GLLB-SC run on MoSeTe (P6_3mc) finished: electron effective mass = 0.54 m_e